When an O atom (bonded to C, and to Si of the surface) of intact adsorbed acetic acid on bare NiSi(010), in the setting Pnma, whose b is the shortest axis (coverage 0.89 per nm²) is calculated with PBEsol ΔSCF on r2SCAN+rVV10 geometries (remark: not checked against measurements; the thin slab distorts; the surface is metastable, as it has a lower form; at best metastable, as a reacted form is lower), the BE(O 1s) + Φ(adsorbate-free surface) − BE(O 1s, O bonded to C in AcOH gas) is -1.78 eV. We ran r2SCAN meta-GGA on zinc at the sigma-3 (110) CSL twist boundary of body-centred cubic Mo (one solute per 0.84 nm² of boundary area) (remark: this method missed its lab check) and found that its minimum segregation energy over all sites, relative to a substitutional site in bulk Mo (negative if bound) is -0.15 eV. We ran r2SCAN+rVV10 on pseudomorphic Zn on Rh(111) (3 monolayers) (remark: the slab's magnetism may be an artefact) and found that its electronic work function (EWF) is 4.40 eV, its nearest-neighbour distance between first-layer atoms and substrate Rh atoms is 2.60 Å, its atoms-in-molecules (AIM) charge per atom of the first layer is 0.18 e and its top-layer spin magnetic moment per atom (Hirshfeld, absolute value) is 0.00 Bohr magnetons. When fluorine replacing nitrogen in GaN (q = 0, F displaced into an interstitial–vacancy-like geometry, n_def = 1 × 10²⁰ cm⁻³) is calculated with HSE06 (partly with r2SCAN force constants) + T-matrix and Boltzmann transport (remark: the same calculation in r2SCAN missed its lab check; rough, as an atom is too loosely held to be harmonic), the average inverse relaxation time for phonon-defect scattering at 1 THz (force-constant change ΔK only) is 0.61 ns⁻¹, the average inverse relaxation time for phonon-defect scattering at 1.5 THz (force-constant change ΔK only) is 5.8 ns⁻¹, the average inverse relaxation time for phonon-defect scattering at 2 THz (force-constant change ΔK only) is 110 ns⁻¹, the average inverse relaxation time for phonon-defect scattering at 3 THz (force-constant change ΔK only) is 110 ns⁻¹, the average inverse relaxation time for phonon-defect scattering at 4 THz (force-constant change ΔK only) is 56 ns⁻¹ and the average inverse relaxation time for phonon-defect scattering at 6 THz (force-constant change ΔK only) is 66 ns⁻¹. We ran r2SCAN+rVV10 on the reaction O-[C4H12NSi]* + Ru(acac)3 → O-Ru(acac)2* + [C4H12NSi]acac (Ru(acac)3 = tris(acetylacetonato)ruthenium) at a full inhibitor layer of bis(dimethylamino)dimethylsilane (bound by SiMe2(NMe2)2 + H* → SiC4H12N* + C2H7N; 2.1 per nm²) on amorphous SiO2 with 4.1 OH per nm² (1.45 nm² cell) (remark: one patch of a glass that a learned potential made; the slab has a lower form) and found that its Bader charge on the reacting Si atom in the transition state is 3.10 e and its Bader charge on the reacting Ru atom in the transition state is 1.66 e. We ran harmonic transition-state theory on rev-vdW-DF2 on the dissociation of adsorbed SiCl4 into adsorbed SiCl3 and Cl on Ru(0001) (remark: this method missed its lab check on barriers) and found that its log10 of the forward rate constant in s⁻¹ at 200 °C is 10.2, its log10 of the forward rate constant in s⁻¹ at 300 °C is 10.7, its log10 of the forward rate constant in s⁻¹ at 400 °C is 11.1, its log10 of the reverse rate constant in s⁻¹ at 300 °C, per site at unit coverages is -10.5 and its log10 of the reaction probability per incident gas molecule at 300 °C is -0.4. We ran r2SCAN+rVV10 on the reaction Zr* + F* + Hacac(g) → Zr(acac)* + HF(g) at a top Zr atom (originally bonded to 6 F) on amorphous ZrF4 model (in-plane supercell area: 1.39 nm2) (remark: not checked against measurements; one site of one small amorphous model) and found that its ΔE of ligand uptake is -0.72 eV. We ran r2SCAN meta-GGA on orthorhombic BaPtAs2 (Cmcm) (after r2SCAN structural relaxation, unit cell with c < a < b) and found that its resistivity–mean free path product for transport along a, constant-λ approximation is 18.7 ×10⁻¹⁶ Ω m², its resistivity–mean free path product for transport along b, constant-λ approximation is 53.1 ×10⁻¹⁶ Ω m², its resistivity–mean free path product for transport along c, constant-λ approximation is 16.1 ×10⁻¹⁶ Ω m² and its resistivity × mean free path (constant MFP, based on direction-averaged conductivity) is 22.3 ×10⁻¹⁶ Ω m². When SiH(NMe2)3 adsorbed on bare β-Ga2O3(010) (molecular adsorbate, areal density 0.73 nm⁻²) is calculated with ωB97M-V//r2SCAN+rVV10 (remark: not checked against measurements; the surface is metastable, as it has a lower form; at best metastable, as a reacted form is lower in r2SCAN+rVV10), the adsorption energy (negative if bound) is -3.44 eV. We ran ωB97X-D3(BJ) on gaseous BCl2(OtBu)⁻ (doublet, anion of: (tert-butoxy)dichloroborane) (remark: the ion is at best metastable) and found that its ZPE is 3.576 eV. When lead replacing indium in InP (charge state +1) is calculated with r2SCAN meta-GGA, the onsite force constant Φ_ii of the lead atom along any direction is 9.4 eV/Å². We ran PBEsol ΔSCF on HSE06 geometries on an O atom (bonded to 3 Al at 1.77 to 2.01 Å; 4.1 Å from the defect's centre; 4.1 Å into the amorphous Al2O3 from the interface) at an O vacancy (charge +2; 5.2 Å into the amorphous Al2O3 from the interface) in a stack of amorphous Al2O3 on amorphous InGa3Zn2O8 (remark: atoms' shifts narrowly missed their lab check; one small model of the interface) and found that its O 1s BE shift vs. the same atom without the defect is 1.83 eV, its initial-state component of the O 1s CLS vs. the same atom in the defect-free cell is 1.77 eV and its contribution of final-state screening to the oxygen 1s XPS shift compared with the same atom without the defect is 0.06 eV. When an O atom (bonded to 2 In, 1 Ga and 1 Zn; 2.82 Å from the defect) at interstitial H (charge +1; as a hydroxyl; nearest metals Ga at 2.4 Å, Zn at 2.6 Å, In at 2.6 Å, Ga at 3.1 Å and Ga at 3.5 Å) in amorphous 1:1:4 indium-gallium-zinc oxide is calculated with r2SCAN meta-GGA (remark: such values missed their lab check; a learned potential made the glass), the ¹⁷O QCC (C_Q) is 3.37 MHz and the quadrupole asymmetry parameter η is 0.75. We ran transition-state theory on rev-vdW-DF2//r2SCAN+rVV10 on the reaction [C4H10N]* + HfCl4 → Cl* + [C4H10N]HfCl3 at a full inhibitor layer of butylamine (bound by BuNH2 + OH* → C4H10N* + H2O; 4.2 per nm²), less one molecule per cell, on a-HfO2 slab with 6.7 surface OH per nm² (lateral cell area 1.19 nm², under 10 Pa of gas) (remark: not checked against measurements; from a constrained structure, not a true saddle; one patch of a glass that a learned potential made; the constraint may raise the top; the products lie above the transition state; with estimated vibrations) and found that its log10 k_fwd (k_fwd in s⁻¹, adsorbed reactant) at 250 °C is 3.6. We ran transition-state theory on HSE06-D3(BJ)//r2SCAN+rVV10 on the reaction O-H* + MoOCl4 → O-MoOCl3* + HCl at a full inhibitor layer of aniline (bound by aniline + OH* → C6H6N* + H2O; 4.5 per nm²), less one molecule per cell, on a-Al2O3 slab with 7.2 surface OH per nm² (lateral cell area 1.11 nm², under 10 Pa of gas) (remark: not checked against measurements; from a constrained structure, not a true saddle; one patch of a glass that a learned potential made; the slab has a lower form; the true top may be higher; with estimated vibrations) and found that its log10(r_net / s⁻¹) per site at 250 °C, competing reactions neglected is -5.3, its log10(r_net / s⁻¹) per site at 400 °C, competing reactions neglected is -4.0 and its log10(r_net / s⁻¹) per site at 550 °C, competing reactions neglected is -3.3. We ran LDA on r2SCAN+rVV10 geometries on a free-standing (0001) film of 4 cation layers cut from layered hexagonal (P63/mmc) ZnO (orientation given in the axes of a 3.4 × 3.4 × 4.4 Å cell, both faces clean) (remark: not checked against measurements) and found that its γ_surf (mean of both faces) is 0.66 J/m^2, its formation energy E_f with respect to bulk wurtzite (P63mc) is 330.7 meV per cation, its energy of the crystal that it was cut from relative to the bulk wurtzite (P63mc) phase is 123.7 meV per cation and its vacuum-level difference ΔE_vac between the two sides (absolute value) is 0.00 eV. We ran ωB97X-D3(BJ) on the gas-phase reaction Hf(N(CH3)2)3Cp + C6H5OH → Hf(OC6H5)(N(CH3)2)3 + CpH (second reactant: a molecular model of a phenolic hydroxyl; surface modeled: an oxidised carbon mask, or a resist) and found that its Hf-O distance (new bond, first product) is 2.00 Å, its Mayer bond order of the new Hf-O bond in the first product is 0.91, its Hirshfeld partial charge on the Hf atom of the first product is 0.73 e, its new H–C bond length in the second product is 1.11 Å and its H–C Mayer bond order in the second product (new bond) is 0.92. When an O vacancy in a stack of amorphous SiO2 between Ru(0001) electrodes with 1.1 more O per nm² (3.8 Å from the electrode's outer plane at interface 2, in the amorphous SiO2, at a site bonded to 2 Si, 10.5×10¹³ per cm²) is calculated with LAK (remark: one site in one model), the defect-to-electrode electron transfer (Bader charge analysis) is 0.00. We ran transition-state theory on r2SCAN+rVV10 on the reaction Si-C + HF → Si-F + H-C of one molecule with one Si-C bond in a-SiC:H with 42 at.% H (modeled as Si40C44H60) (attack at Si in 4-fold C coordination, breaking a typical 1.92 Å bond to C, which has 2 H and 2 Si nearest neighbors and bond angles of 103°, 109° and 120° with that bond) (remark: not checked against measurements; the glass is a bond-switching model; may be several orders of magnitude too high; the highest of 2 saddles; no tunnelling or back reaction) and found that its log10 of the rate constant in s⁻¹ from the pre-reaction complex at 25 °C is -13.3 and its log10 of the reaction rate per bond in s⁻¹ at 25 °C, in equilibrium with the gas at 1 bar is -28.4. We ran r2SCAN meta-GGA on tetragonal BaPtSi3 (I4mm) (DFT-r2SCAN optimised crystal structure) and found that its resistivity–mean free path product for transport along a, constant-λ approximation is 14.7 ×10⁻¹⁶ Ω m², its resistivity–mean free path product for transport along c, constant-λ approximation is 22.9 ×10⁻¹⁶ Ω m² and its resistivity × mean free path (constant MFP, based on direction-averaged conductivity) is 16.7 ×10⁻¹⁶ Ω m². We ran PBE0-D3(BJ)/SMD//B3LYP-D4 on the aqueous cleavage of the Si-Si bond of Si(SiH3)F2-SiH3 (a cluster model of silicon) by HCl (3 further explicit waters, etchant at 1 mol/L, its parts already together, associative path) (remark: this method missed its lab check) and found that its Gibbs free energy of association of the separated reactants into the reactant complex at 25 °C is 15.5 kJ/mol, its relative Gibbs energy of the intermediate adduct (25 °C, separated reactants taken as zero) is 28.1 kJ/mol, its ΔG(25 °C) for separated reactants → TS2 (2 H transfers accompanying Si–Si cleavage) is 119.8 kJ/mol and its Gibbs energy ΔG of the post-reactive complex relative to the reactants at infinite separation (25 °C) is -50.1 kJ/mol. When the reaction Ni* + pyridine(g) → Ni(py)* (py = pyridine) at a top Ni atom (originally bonded to 5 Cl) on (10-14) facet of NiCl2 (in-plane supercell area: 1.44 nm2) is calculated with r2SCAN+rVV10 (remark: not checked against measurements), the ΔE of ligand uptake is -1.44 eV. We ran r2SCAN meta-GGA on an O vacancy (charge +1; the missing O was bonded to 2 In, 1 Ga and 1 Zn; nearest metals In at 2.1 Å, Zn at 2.3 Å, In at 2.6 Å, In at 3.2 Å and Ga at 3.2 Å) in amorphous 5:1:3 indium-gallium-zinc oxide (remark: not checked against measurements; a learned potential made the glass; it may ionize in a larger cell; this form is never the stable one in HSE06) and found that its RMS field spread σ_B of the whole In, Ga and H EPR hyperfine pattern about its center of gravity is 412.1 mT, its standard deviation of the full EPR spectrum due to In, Ga and H hyperfine splittings excluding the largest-contributing nucleus is 27.2 mT and its spin PR (fraction of the ~170-atom supercell) is 0.045. When an O atom (bonded to 4 In at 2.07 to 2.31 Å) in amorphous In-Ga-Zn oxide (In:Ga:Zn = 10:1:1) (defect-free, quenched sample 1) is calculated with r2SCAN meta-GGA (remark: such values missed their lab check; a learned potential made the glass), the ¹⁷O QCC (C_Q) is 2.37 MHz and the quadrupole asymmetry parameter η is 0.79. We ran B3LYP-D4/C-PCM on the INT2 structure on the aqueous-phase pathway for B–N scission of B(OH)2-NHSiH3 (a molecular model of SiBN) by the OH⁻ anion (3 further explicit waters, etchant at 1 mol/L, associative path; at this point: adduct) and found that its interatomic distance r(B-N) for the bond to the departing group is 1.716 Å. We ran HSE06 on r2SCAN+rVV10 geometries on wurtzite Al0.67Sc0.33N in which Mg replaces 8.33% of the cations and O replaces 8.33% of the anions (σ = 0, Al28Sc16Mg4N44O4 SQS (one configuration), lowest path found for P reversal of 48 f.u., no constraint on the path) (remark: not checked against measurements) and found that its energy barrier to polarisation reversal, ΔE_b is 55.3 meV per formula unit. We ran CCSD(T)//ωB97X-D3(BJ) on dissociative electron attachment to gas-phase AsI3 yielding AsI2⁻ + I (remark: not checked against measurements; a ground state's spin is unsure) and found that its thermochemical threshold at 0 K is -0.34 eV. When the reaction O-H* + O-Hf(NEtMe)3* → (O)2Hf(NEtMe)2* + HNEtMe (later ligand exchange; following O-H* + Hf(NEtMe)4 → O-Hf(NEtMe)3* + HNEtMe; the grafted Hf is bonded to two O and one OH of the surface) on monoclinic ZrO2(001) with a bridging hydroxyl coverage of 7.5 OH/nm² (1.07 nm² simulation cell) is calculated with transition-state theory on r2SCAN+rVV10 (remark: this method missed its lab check on barriers), the common logarithm of the reaction rate constant over the barrier (s⁻¹) at T = 100 °C is 8.3, the common logarithm of the reaction rate constant over the barrier (s⁻¹) at T = 200 °C is 9.3, the common logarithm of the reaction rate constant over the barrier (s⁻¹) at T = 300 °C is 9.9 and the common logarithm of the reaction rate constant over the barrier (s⁻¹) at T = 400 °C is 10.3. We ran r2SCAN+rVV10//PBE0-D3(BJ) on the gas-phase reaction cyclo[CH2CH2CH2CHCH] → cyclo[CH2CH2CHCHCH] + H (remark: not checked against measurements) and found that its enthalpy of reaction at 298 K is 321.5 kJ/mol. When an anatase cell of 8 TiO2 units with 1 Sr and 2 Ta occupying Ti positions (space group P1, fully optimized lattice, most stable atomic arrangement found, axes referred to ideal anatase with a ≤ b) is calculated with r2SCAN+rVV10 (remark: this method missed its lab check; the cell is polar, so this may be a frozen ferroelectric's response), the frequency of the soft mode polarized along a is 236 cm⁻¹, the frequency of the soft mode polarized along b is 112 cm⁻¹, the polar soft-mode frequency ω_SM along c is 239 cm⁻¹, the fractional soft-mode contribution to ε_ion along a is 0.12, the fraction of the b-axis ionic permittivity due to the soft mode is 0.30 and the c-axis soft-mode contribution normalized to the c-axis ionic dielectric constant is 0.10. We ran ωB97M-V/SMD//B3LYP-D4 with no outer waters on the aqueous equilibrium [TeO(HO2)2(OH)3]⁻ + H2O2 ⇌ [TeO(HO2)3(OH)2]⁻ + H2O (ligand, in any protonation state: peroxide) (remark: not checked against measurements, and ωB97M-V/SMD's mean absolute error on binding constants is 8.1 log units) and found that its decadic logarithm of K_eq at 25 °C is -3.5 and its standard reaction Gibbs energy at 25 °C is 19.9 kJ/mol. We ran transition-state theory on rev-vdW-DF2//r2SCAN+rVV10 (no better than guessing on published processes) on the initial uptake of tricarbonyl(trimethylenemethane)ruthenium after the inhibitor trimethoxy(propyl)silane (100 Pa; a layer with a one-molecule gap in each cell wherever it stays) on TiN(111), with a full layer of O in the places of the next N, and H on one O in three versus amorphous SiO2 with 4.1 OH per nm² (precursor at 10 Pa) (remark: this method missed its lab check on sticking probabilities; first steps on ideal surfaces, not a film's selectivity; one patch of a glass that a learned potential made; the limits are for a further step that takes 1 s or no time; the reference surface relaxed to a lower form; the slab has a lower form; this approach missed its lab check on selectivity; uptake on oxidised TiN is rough) and found that its lower bound on log10 of the oxidized TiN:SiO2 uptake-rate ratio at 250 °C is -6.4, its lower bound on log10 of the oxidized TiN:SiO2 uptake-rate ratio at 350 °C is -7.0, its upper bound of the log10 uptake-rate ratio of oxidised TiN to SiO2 at 250 °C is -4.0 and its upper bound of the log10 uptake-rate ratio of oxidised TiN to SiO2 at 350 °C is -0.8.